Calculated properties

[DD-PBE0 on HSE06 geometries] m-hafnium(IV) oxide, nearest-neighbor F_O–C_O pair, charge +2, spin 1/2, on the O site with 3 Hf at a mean 2.08 Å and the O site with 3 Hf at a mean 2.08 Å, about C1 symmetry, nucleus: Hf with 7 O at 2.03 to 2.23 Å, 3.14 Å from the atom with the most spin (remark: the isotropic part lacks core polarization): isotropic component of the ¹⁷⁷Hf hyperfine tensor = 28.5 MHz, ¹⁷⁷Hf anisotropic hyperfine parameter b (A∥ = a + 2b) = 2.01 MHz